DFT results

Rb2CdHfSe4 (space group P-6m2) by DFT-LDA => density of states N(E) averaged over approximately EF ± 0.2 eV 0.524 states/eV per atom